Calculated properties

hybrid DFT (HSE06) predicts that Na4V2O7 (C2) has a calculated least direct gap of 5.24 eV.